First-principles data

Compound & Symmetry & System & Functional & Remark & Result \\
\hline
Nb$_2$SC MAX phase & P6$_3$/mmc, #194 & neutral antisite C on the S sublattice (CS), supercell of 32 atoms & DFT (PBEsol) & - & DOS near E$_F$ (about ±0.4 eV) 0.410 states/eV per atom \\
cubic SrTiO$_3$ & - & neutral vacancy on the Sr sublattice (VSr), 35-site supercell, all Δμ = 0 relative to the elemental phases & DFT (r2SCAN) & - & defect formation enthalpy ΔH$_f$ 9.56 eV \\
wurtzite AlP (10-10) surface & P6$_3$mc, #186 & slab thickness = 16.7 Å & PET-MAD-S 1.6+D3(BJ) (machine-learned potential) & - & surface formation energy 1.05 J/m² \\
monoclinic AgBP$_2$S$_6$ & C2, #5 & free-standing 2D crystal, 1L & SevenNet-0 (machine-learned potential) & doubtful: it includes the strain energy of another functional's geometry & heat of formation -0.17 eV per atom \\
CsCl-type PdAl (110) surface & - & slab thickness = 8.7 Å & DFT (PBE) & - & calculated bandgap energy 0.00 eV \\
K3NaTe2O8 & P-3m1 & - & MACE-MPA-0 (machine-learned potential) & - & average volume per atom 18.7 Å3/atom \\
ZnSnAsP & Cc & (010) surface, 4.1 Å film & HSE06@PBE & - & E$_{vac}$ − E$_{CBM}$ 3.99 eV \\
rhombohedral Sn$_4$As$_3$ (10-11) surface & R-3m, #166 & slab thickness = 10.7 Å & DFT (PBE) & - & average nearest-neighbor distance ⟨d$_{NN}$⟩ 2.766 angstrom; z$_{max}$ − z$_{min}$ of the slab's atomic positions 10.03 angstrom; minimum distance between any two atoms 2.720 angstrom \\